First-principles data

wurtzite AlN, defect pair of a substitutional Zr impurity at the Al site and an Al-site vacancy (ZrAl–VAl), charge 0, spin 1, about Cs symmetry, nucleus: N with 4 Al at 1.88 to 1.90 Å, 2.91 Å from the atom with the most spin, mean of 2 alike by PBEsol on HSE06 geometries => isotropic hyperfine parameter A_iso of ¹⁴N 1.40 MHz, nitrogen-14 anisotropic hyperfine parameter (A∥ − a)/2 1.19 MHz, ¹⁴N quadrupole coupling constant e²qQ/h -0.09 MHz, Voronoi spin population of the atom 0.043 electrons
h-BN (P63/mmc), N on B's site next to a vacancy of B, at the measured lattice, charge -2, spin 1/2, about C1 symmetry, nucleus: N with 1 N at 1.29 Å and 1 B at 1.43 Å, 1.29 Å from the atom with the most spin by DD-PBE0 on HSE06 geometries => isotropic hyperfine parameter A_iso of ¹⁴N 6.48 MHz, nitrogen-14 anisotropic hyperfine parameter (A∥ − a)/2 15.2 MHz, ¹⁴N quadrupole coupling constant e²qQ/h -5.49 MHz, Voronoi spin population of the atom 0.282 electrons
wurtzite GaN (P63mc), As on N's site next to Fe on Ga's site, charge -1, spin 2, about C1 symmetry, nucleus: N with 4 Ga at 1.95 to 1.98 Å, 2.69 Å from the atom with the most spin by r²SCAN on HSE06 geometries (remark: in a test radical the isotropic part was over 25% off the all-electron value) => isotropic hyperfine parameter A_iso of ¹⁴N 5.64 MHz, nitrogen-14 anisotropic hyperfine parameter (A∥ − a)/2 0.46 MHz